With GW (G₀W₀@PBE), we obtain for rock-salt SrS in Fm-3m a calculated minimum direct band gap of 4.564 eV. Experimentally, it has a smallest direct gap of 4.83 eV (NaCl type, single crystal, 2 K, direct gap at X point).
With PBEsol, we obtain for ScAlN2 in P4/mmm (+1.2% uniaxial strain along [110]) a calculated minimum direct band gap of 0.597 eV.
With PBEsol, we obtain for ZnO (+3.6% biaxial (0001) strain at constant perpendicular cell length) a calculated minimum direct band gap of 0.658 eV. In the lab, unstrained ZnO (wurtzite, P63mc) shows a band gap of 3.4 eV (300 K).
With B3PW91, we obtain for CdTe a calculated minimum direct band gap of 1.867 eV. Experimentally, CdTe (F-43m) has a band gap of 1.5 eV (bulk).